ScMgIrCu in F-43m by r²SCAN → states at the Fermi level per eV per atom of its element (Sc 3d) 0.83, states at the Fermi level per eV per atom of its element (Ir 5d) 0.26, states at the Fermi level per eV per atom of its element (Cu 3d) 0.074
CaCoGa6 in P4/mmm by r²SCAN → states at the Fermi level per eV per atom of its element (Ca 3d) 0.24, states at the Fermi level per eV per atom of its element (Co 3d) 0.78, states at the Fermi level per eV per atom of its element (Ga 4s) 0.031, states at the Fermi level per eV per atom of its element (Ga 4p) 0.24
Pd13P2 in P-1 by r²SCAN → states at the Fermi level per eV per atom of its element (Pd 4d) 0.36, states at the Fermi level per eV per atom of its element (P 3p) 0.28
Ti2Rh2Sn in P4/mbm by r²SCAN → states at the Fermi level per eV per atom of its element (Ti 3d) 0.33, states at the Fermi level per eV per atom of its element (Rh 4d) 0.12, states at the Fermi level per eV per atom of its element (Sn 5s) 0.031, states at the Fermi level per eV per atom of its element (Sn 5p) 0.097
Ba2Pd12P7 in P-3 by r²SCAN → states at the Fermi level per eV per atom of its element (Ba 5d) 0.48, states at the Fermi level per eV per atom of its element (Pd 4d) 0.47, states at the Fermi level per eV per atom of its element (P 3p) 0.64
Sc3InP in Pm-3m by r²SCAN → states at the Fermi level per eV per atom of its element (Sc 3d) 0.66, states at the Fermi level per eV per atom of its element (In 5s) 0.00, states at the Fermi level per eV per atom of its element (In 5p) 0.006, states at the Fermi level per eV per atom of its element (P 3p) 0.038
Sr2CaSn9 in P4/mmm by r²SCAN → states at the Fermi level per eV per atom of its element (Sr 4d) 0.17, states at the Fermi level per eV per atom of its element (Ca 3d) 0.16, states at the Fermi level per eV per atom of its element (Sn 5s) 0.022, states at the Fermi level per eV per atom of its element (Sn 5p) 0.20
ZrNb2Al2 in P4/mbm by r²SCAN → states at the Fermi level per eV per atom of its element (Zr 4d) 0.72, states at the Fermi level per eV per atom of its element (Nb 4d) 0.88, states at the Fermi level per eV per atom of its element (Al 3p) 0.10
Zr2TaPd in P4/mmm by r²SCAN → states at the Fermi level per eV per atom of its element (Zr 4d) 0.68, states at the Fermi level per eV per atom of its element (Ta 5d) 1.12, states at the Fermi level per eV per atom of its element (Pd 4d) 0.18
Pd5B in Cm by r²SCAN → states at the Fermi level per eV per atom of its element (Pd 4d) 0.55, states at the Fermi level per eV per atom of its element (B 2p) 0.17
Y2NiSn in P2_1/m by r²SCAN → states at the Fermi level per eV per atom of its element (Y 4d) 0.40, states at the Fermi level per eV per atom of its element (Ni 3d) 0.22, states at the Fermi level per eV per atom of its element (Sn 5s) 0.010, states at the Fermi level per eV per atom of its element (Sn 5p) 0.25
Zr5Si2Bi2 in Cmce by r²SCAN → states at the Fermi level per eV per atom of its element (Zr 4d) 0.96, states at the Fermi level per eV per atom of its element (Si 3p) 0.13, states at the Fermi level per eV per atom of its element (Bi 6s) 0.019, states at the Fermi level per eV per atom of its element (Bi 6p) 0.17
Ba4InIr3O12 in C2/m by r²SCAN → states at the Fermi level per eV per atom of its element (Ba 5d) 0.053, states at the Fermi level per eV per atom of its element (In 5s) 0.004, states at the Fermi level per eV per atom of its element (In 5p) 0.021, states at the Fermi level per eV per atom of its element (Ir 5d) 0.97, states at the Fermi level per eV per atom of its element (O 2p) 0.20
Ca3Pt2Al2 in Pbcm by r²SCAN → states at the Fermi level per eV per atom of its element (Ca 3d) 0.26, states at the Fermi level per eV per atom of its element (Pt 5d) 0.15, states at the Fermi level per eV per atom of its element (Al 3p) 0.69
BaAg2InGe in Imm2 by r²SCAN → states at the Fermi level per eV per atom of its element (Ba 5d) 0.67, states at the Fermi level per eV per atom of its element (Ag 4d) 0.040, states at the Fermi level per eV per atom of its element (In 5s) 0.074, states at the Fermi level per eV per atom of its element (In 5p) 0.27, states at the Fermi level per eV per atom of its element (Ge 4s) 0.040, states at the Fermi level per eV per atom of its element (Ge 4p) 0.47
Sr15Ca in P4/mmm by r²SCAN → states at the Fermi level per eV per atom of its element (Sr 4d) 0.54, states at the Fermi level per eV per atom of its element (Ca 3d) 0.35
La4PtIn12 in Im-3m by r²SCAN → states at the Fermi level per eV per atom of its element (La 5d) 0.30, states at the Fermi level per eV per atom of its element (La 4f) 0.078, states at the Fermi level per eV per atom of its element (Pt 5d) 0.10, states at the Fermi level per eV per atom of its element (In 5s) 0.050, states at the Fermi level per eV per atom of its element (In 5p) 0.14
ScMg4Au5 in P4/mmm by r²SCAN → states at the Fermi level per eV per atom of its element (Sc 3d) 0.81, states at the Fermi level per eV per atom of its element (Au 5d) 0.056
Ta2Co5ZnB2 in P4/mbm by r²SCAN → states at the Fermi level per eV per atom of its element (Ta 5d) 0.72, states at the Fermi level per eV per atom of its element (Co 3d) 0.54, states at the Fermi level per eV per atom of its element (Zn 3d) 0.023, states at the Fermi level per eV per atom of its element (B 2p) 0.13
Sc9In3O2 in P-3m1 by r²SCAN → states at the Fermi level per eV per atom of its element (Sc 3d) 0.81, states at the Fermi level per eV per atom of its element (In 5s) 0.002, states at the Fermi level per eV per atom of its element (In 5p) 0.045, states at the Fermi level per eV per atom of its element (O 2p) 0.037
In4As3Se in I-42m by r²SCAN+rVV10 → states at the Fermi level per eV per atom of its element (In 5s) 0.17, states at the Fermi level per eV per atom of its element (In 5p) 0.15, states at the Fermi level per eV per atom of its element (As 4s) 0.070, states at the Fermi level per eV per atom of its element (As 4p) 0.13, states at the Fermi level per eV per atom of its element (Se 4p) 0.12
Zr2Rh3Si in R-3m by r²SCAN → states at the Fermi level per eV per atom of its element (Zr 4d) 0.75, states at the Fermi level per eV per atom of its element (Rh 4d) 0.29, states at the Fermi level per eV per atom of its element (Si 3p) 0.19
CaMgZn in Pbcm by r²SCAN → states at the Fermi level per eV per atom of its element (Ca 3d) 0.55, states at the Fermi level per eV per atom of its element (Zn 3d) 0.003
LiNiZnGa in F-43m by r²SCAN → states at the Fermi level per eV per atom of its element (Ni 3d) 0.48, states at the Fermi level per eV per atom of its element (Zn 3d) 0.013, states at the Fermi level per eV per atom of its element (Ga 4s) 0.049, states at the Fermi level per eV per atom of its element (Ga 4p) 0.48
Sr3Pt4As4 in Pmmm by r²SCAN → states at the Fermi level per eV per atom of its element (Sr 4d) 0.19, states at the Fermi level per eV per atom of its element (Pt 5d) 0.53, states at the Fermi level per eV per atom of its element (As 4s) 0.028, states at the Fermi level per eV per atom of its element (As 4p) 0.34
YPd2Al5 in Immm by r²SCAN → states at the Fermi level per eV per atom of its element (Y 4d) 0.44, states at the Fermi level per eV per atom of its element (Pd 4d) 0.12, states at the Fermi level per eV per atom of its element (Al 3p) 0.21
Ti2InN in P63/mmc by r²SCAN → states at the Fermi level per eV per atom of its element (Ti 3d) 0.97, states at the Fermi level per eV per atom of its element (In 5s) 0.011, states at the Fermi level per eV per atom of its element (In 5p) 0.14, states at the Fermi level per eV per atom of its element (N 2p) 0.037
La4IrSi in P2_1/m by r²SCAN → states at the Fermi level per eV per atom of its element (La 5d) 0.98, states at the Fermi level per eV per atom of its element (La 4f) 0.10, states at the Fermi level per eV per atom of its element (Ir 5d) 0.23, states at the Fermi level per eV per atom of its element (Si 3p) 0.30
Ca2Fe2Si2N in C2/m by r²SCAN → states at the Fermi level per eV per atom of its element (Ca 3d) 0.19, states at the Fermi level per eV per atom of its element (Fe 3d) 0.65, states at the Fermi level per eV per atom of its element (Si 3p) 0.26, states at the Fermi level per eV per atom of its element (N 2p) 0.11
Ag2Au3 in I4/mmm by r²SCAN → states at the Fermi level per eV per atom of its element (Ag 4d) 0.043, states at the Fermi level per eV per atom of its element (Au 5d) 0.078
La2MnRh4Ge3 in P-4m2 by r²SCAN → states at the Fermi level per eV per atom of its element (La 5d) 0.69, states at the Fermi level per eV per atom of its element (La 4f) 0.082, states at the Fermi level per eV per atom of its element (Mn 3d) 0.40, states at the Fermi level per eV per atom of its element (Rh 4d) 0.44, states at the Fermi level per eV per atom of its element (Ge 4s) 0.046, states at the Fermi level per eV per atom of its element (Ge 4p) 0.46
La3Rh9GeB2 in P-3m1 by r²SCAN → states at the Fermi level per eV per atom of its element (La 5d) 0.083, states at the Fermi level per eV per atom of its element (La 4f) 0.015, states at the Fermi level per eV per atom of its element (Rh 4d) 1.13, states at the Fermi level per eV per atom of its element (Ge 4s) 0.002, states at the Fermi level per eV per atom of its element (Ge 4p) 0.044, states at the Fermi level per eV per atom of its element (B 2p) 0.037